Formula  Symmetry  Theory  Computed band gap [eV]  observed
SrCuZn₂  Cmcm, no. 63  DFT-r2SCAN  0.00  -
Mg₂GeS₄  Fd3̄m, no. 227  DFT-HSE06  1.27  -
K₂Ba₆Pt₃  P3̄m1, no. 164  r2SCAN+rVV10  0.00  -
ScAsSe  P4/nmm, no. 129  DFT-r2SCAN  0.00  -
zinc-blende InAs  F-43m  rev-vdW-DF2  0.00  band gap 0.36 eV (cubic, 300 K)
PbZrTiSnO6  R3m  DFT-HSE06  3.25  -
LiMgAlF₆  P321, no. 150  DD-r2SCANH  14.69  -
Cu₂ZrTe₂Se  C2/m, no. 12  DFT-HSE06  0.70  -
LiSrPO₄  P31c, no. 159  DD-r2SCANH with spin-orbit coupling  8.88  -
Th₃SnO₈  Pca2₁, no. 29  DFT-HSE06  4.10  -
KAuS  Ccc2  HSEsol  3.10  -
BeAlSnP₃  Imm2, no. 44  DD-r2SCANH with spin-orbit coupling  2.00  -
NaLiV2Mo2O12  Cm  DFT-HSE06  4.07  -
RuTa2O6  P42/mnm  DFT-HSE06  2.20  -
La₂SnO  P4/nmm, no. 129  r2SCAN+rVV10  0.00  -
LaTiS₃  Pnma, no. 62  DFT-r2SCAN  0.19  -
CuAgAsP3  P21  DFT-HSE06  1.29  -
YBiTe3  Fddd  DFT-HSE06  1.87  -
Bi₂Sn₃Te₆  C2/m, no. 12  DFT-HSE06  0.34  -
Al2VO5  C2/c  DFT-r2SCAN  1.01  -
ScMn  P4/mmm, no. 123  DFT-r2SCAN  0.00  -
SnGe7B24  Cm  DFT-HSE06  1.61  -
Ba₃Pd₂S  P6₃/mmc, no. 194  DFT-r2SCAN  0.57  -
SrAlGeO3(BO3)  P-3  DFT-HSE06  5.66  -
FeMo₃S₄  P1̄, no. 2  DFT-HSE06  1.23  -
LiLuO₂  R3̄m, no. 166  DFT-HSE06  6.10  -
rock-salt GeS  Fm-3m  r2SCAN+D4  0.00  GeS (Pnma): band gap 1.8 eV (300 K)
InAlSb2  I-42d  DFT-r2SCAN  0.98  -
ZrI₂  P6₃/mmc, no. 194  HSE06+D3  0.70  ZrI2 (α (β-MoTe2 type), P21/m): band gap 0.1 eV (approximate, electrical)
Mg₃BeS₄  P4̄3m, no. 215  HSEsol  4.55  -
LiTiPtTl  F-43m  DFT-HSE06  1.23  -
ZnAl₂Ge  P4/mmm, no. 123  DFT-r2SCAN  0.00  -